Computed values

Within DFT (r2SCAN), LiHfNO (space group Pmmn, orthorhombic) (remark: doubtful) is found to have a harmonic mean of the directional hole effective masses of 0.429 m_0.
Within DFT (PBEsol), Li2CaSi (space group F-43m, cubic) is found to have a softest optical mode frequency at q = 0 (negative if unstable) of 184.8 1/cm and a birefringence Δn (ne − no) of 0.000.
Y2LuAlS6 (space group R3, rhombohedral) was studied in hybrid DFT (HSE06), where its CBM effective mass equals 0.98 m_0.
Mg2CdHgZnS5 (space group Cm, monoclinic) was studied in DFT (PBEsol), where its lattice constant a equals 13.25 Å, its b-axis length equals 4.005 Å, its c lattice constant equals 9.831 Å, its ρ equals 4.289 g/cc, its average distance from each atom to its closest neighbor equals 2.413 Å and its interaxial angle β in the conventional cell equals 119.3 °.
Within DFT (PBEsol), Be2TeO (space group Cm, monoclinic) (remark: doubtful: the cell and its end members may not have kept one structure) is found to have a ΔH_mix relative to BeO (P63mc) and BeTe (P63mc) of 321.6 meV atom⁻¹.
Within SevenNet-0 (machine-learned potential), AgIBr6 (space group Fm-3m) (remark: without LO-TO splitting) is found to have a top zone-centre optical mode of 131 1/cm.
Within EAM (force field), Ag4Al (space group Immm, orthorhombic) is found to have a shear modulus (VRH average) of 29.95 GPa, a polycrystalline Young's modulus (Hill) of 81.48 GPa, a Poisson's ratio νH in the Hill approximation of 0.360, a longitudinal wave speed cL in a polycrystal of 3.903 km/s, a transverse acoustic velocity vT in polycrystalline form of 1.824 km/s and a θD^el of 238.2 K.
Cs2SnZn2Te4 (space group C2/m) was studied in r2SCAN+SOC, where its E_form equals -0.77 eV/atom.
Within DFT (r2SCAN), LaCu2BiO2Se2 (space group P4mm) (remark: without LO-TO splitting) is found to have a top zone-centre optical mode of 430 1/cm.
Within DFT (PBEsol), La2LuAlO6 (space group R-3, rhombohedral) is found to have an E_form of -3.42 eV/atom.
Within DFT-LDA, SrCaS2 (space group R-3m, rhombohedral) is found to have a computed smallest direct gap of 2.835 eV.
Within HSE06+D3(BJ), ZrSe3 (space group P21/m) is found to have a computed energy band gap of 0.66 eV. As measured, ZrSe3 (P21/m) has an optical gap of 1.25 eV (ZrSe3 type).
Within mBEEF, AgTi4SnC2 (space group P-6m2, hexagonal) (at the lattice parameters of MgTi4SnC2) is found to have an electronic density of states near the Fermi level (within about 0.2 eV) of 0.578 states/eV per atom.
Y2ScInN4 (space group Cmmm, orthorhombic) (under 2 GPa) was studied in DFT (r2SCAN), where its softest optical mode frequency at q = 0 (negative if unstable) equals 94.51 1/cm.
TiP4 (space group C2/m, monoclinic) was studied in DFT (PBEsol), where its longitudinal wave speed cL in a polycrystal equals 7.736 km/s, its transverse acoustic velocity vT in polycrystalline form equals 4.528 km/s and its θD^el equals 587.9 K.
LaNiO4 (space group P-1, triclinic) (uniaxial [001] strain of +2%) was studied in PET-OMat-S (machine-learned potential), where its softest optical mode frequency at q = 0 (negative if unstable) equals 98.07 1/cm.